Calculated properties

orthorhombic dinickel silicide (Ni<sub>2</sub>Si) in Pnma, no. 62, vacancy-mediated migration of Li, replacing nickel, paired with a nickel vacancy, b the shortest and c the longest axis by PBEsol on r2SCAN geometries (remark: not checked against measurements) → vacancy–solute binding energy, positive for attraction 0.11 eV
trigonal tantalum hemicarbide (Ta<sub>2</sub>C) in P-3m1, no. 164, vacancy-mediated migration of Ca, substituting for Ta, as a complex with a vacant Ta site by optB86b-vdW on r2SCAN geometries (remark: not checked against measurements) → vacancy–solute binding energy, positive for attraction 1.44 eV
Ni2Al3 in P-3m1, Li migration by the vacancy mechanism, on Al's site, paired with a vacancy of Al by PBEsol on r2SCAN geometries (remark: not checked against measurements; the host rearranges differently round the pair and the lone vacancy; in the lowest pair an atom of Ni has filled the Al vacancy and left its own site empty) → vacancy–solute binding energy, positive for attraction 0.23 eV
V2AlC in P63/mmc, W migration by the vacancy mechanism, on Al's site, paired with a vacancy of Al by RPBE on r2SCAN geometries (remark: not checked against measurements) → vacancy–solute binding energy, positive for attraction -0.03 eV
cubic cobalt disilicide (CoSi<sub>2</sub>) in Fm-3m, no. 225, vacancy-mediated migration of Ir, substituting for Co, as a complex with a vacant Co site by optB86b-vdW on r2SCAN geometries (remark: not checked against measurements) → vacancy–solute binding energy, positive for attraction 0.01 eV
cubic AlMo<sub>3</sub> in Pm-3n, no. 223, vacancy-mediated migration of Pt, substituting for Mo, as a complex with a vacant Mo site by RPBE on r2SCAN geometries (remark: not checked against measurements) → vacancy–solute binding energy, positive for attraction 0.94 eV
NiSi2 in Fm-3m, Hf migration by the vacancy mechanism, on Ni's site, paired with a vacancy of Ni by r²SCAN (remark: not checked against measurements; the host rearranges differently round the pair and the lone vacancy; in the lowest pair an atom of Si has filled the Ni vacancy and left its own site empty) → vacancy–solute binding energy, positive for attraction 1.62 eV
cubic ruthenium monosilicide (RuSi) in Pm-3m, no. 221, vacancy-mediated migration of Pt, substituting for Si, as a complex with a vacant Si site by r²SCAN (remark: not checked against measurements) → vacancy–solute binding energy, positive for attraction -0.05 eV
cubic zirconium mononitride (ZrN) in Fm-3m, no. 225, vacancy-mediated migration of Ga, substituting for N, as a complex with a vacant N site by RPBE on r2SCAN geometries (remark: not checked against measurements) → vacancy–solute binding energy, positive for attraction 0.16 eV
cubic rhodium aluminide (RhAl) in Pm-3m, no. 221, vacancy-mediated migration of vanadium, substituting for Rh, as a complex with a vacant Rh site by optB86b-vdW on r2SCAN geometries (remark: not checked against measurements) → vacancy–solute binding energy, positive for attraction 0.07 eV
hexagonal vanadium mononitride (VN) in P-6m2, no. 187, vacancy-mediated migration of Pd, V-site substitutional–vacancy pair, vacancy also on the V site by RPBE on r2SCAN geometries (remark: not checked against measurements; a structure wasn't relaxed in its final electronic state) → vacancy–solute binding energy, positive for attraction 0.76 eV
tetragonal dititanium nitride (Ti<sub>2</sub>N) in P4<sub>2</sub>/mnm, no. 136, vacancy-mediated migration of Fe, substituting for Ti, as a complex with a vacant Ti site by PBEsol on r2SCAN geometries (remark: not checked against measurements) → vacancy–solute binding energy, positive for attraction 0.49 eV
orthorhombic dimolybdenum carbide (Mo<sub>2</sub>C) in Pbcn, no. 60, vacancy-mediated migration of Sb, replacing molybdenum, paired with a molybdenum vacancy, with a < c < b by optB86b-vdW on r2SCAN geometries (remark: not checked against measurements; the host rearranges differently round the pair and the lone vacancy) → vacancy–solute binding energy, positive for attraction 2.18 eV
cubic AlSc in Pm-3m, no. 221, vacancy-mediated migration of Si, substituting for Al, as a complex with a vacant Al site by optB86b-vdW on r2SCAN geometries (remark: not checked against measurements) → vacancy–solute binding energy, positive for attraction 0.28 eV
hexagonal AlNTi<sub>2</sub> in P6<sub>3</sub>/mmc, no. 194, vacancy-mediated migration of Ag, substituting for Al, as a complex with a vacant Al site by PBEsol on r2SCAN geometries (remark: not checked against measurements) → vacancy–solute binding energy, positive for attraction -0.04 eV
hexagonal tantalum mononitride (TaN) in P-62m, no. 189, vacancy-mediated migration of Mo, substituting for Ta, as a complex with a vacant Ta site by optB86b-vdW on r2SCAN geometries (remark: not checked against measurements; may not be converged with the cell's size) → vacancy–solute binding energy, positive for attraction 0.36 eV